Simulation summary

## interstitial H in amorphous InGaZnO4 of low density (5.53 g/cm³), charge -1, as a hydroxyl whose O is bonded to Zn at 2.06 Å, In at 2.14 Å, In at 2.25 Å, with the next O 1.55 Å from H
r2SCAN meta-GGA results
remark: a learned potential made the glass; this method's wavenumbers just missed their lab check
ν_O-H (harmonic): 2697 cm⁻¹
O–H distance: 1.017 Å
QTAIM charge of H: 0.63 e